According to r2SCAN, the Zr-Ir-Zn compound Zr2IrZn6 [P-3m1] has an unscreened intraband plasma energy of 3.08 eV, a minimum unscreened ħω_p over polarizations of 2.60 eV, a lowest-energy plasmon of 13.99 eV, a plasmonic figure of merit −ε′/ε″ at 633 nm of 0.01, a solar energy absorption of an opaque layer of 40 % and a T_lum (film thickness 10 nm) of 23 %.
According to r2SCAN, the Pt-Au-Zn compound Pt4AuZn5 [P4/mmm] has an unscreened intraband plasma energy of 7.11 eV, a minimum unscreened ħω_p over polarizations of 6.53 eV, a lowest-energy plasmon of 15.49 eV, a plasmonic figure of merit −ε′/ε″ at 633 nm of 0.68, a solar energy absorption of an opaque layer of 31 % and a T_lum (film thickness 10 nm) of 36 %.
At the r2SCAN+rVV10 level, SrCaPtAl [R3m] shows an unscreened intraband plasma energy of 4.16 eV, a minimum unscreened ħω_p over polarizations of 3.55 eV, a lowest-energy plasmon of 7.79 eV, a plasmonic figure of merit −ε′/ε″ at 633 nm of 0.94, a solar energy absorption of an opaque layer of 35 % and a T_lum (film thickness 10 nm) of 52 %.
At the r2SCAN level, the Mg-Zn-Ga compound Mg3Zn7Ga2 [R-3m] shows an unscreened intraband plasma energy of 6.23 eV, a minimum unscreened ħω_p over polarizations of 5.88 eV, a lowest-energy plasmon of 12.71 eV, a plasmonic figure of merit −ε′/ε″ at 633 nm of 0.91, a solar energy absorption of an opaque layer of 19 % and a T_lum (film thickness 10 nm) of 11 %.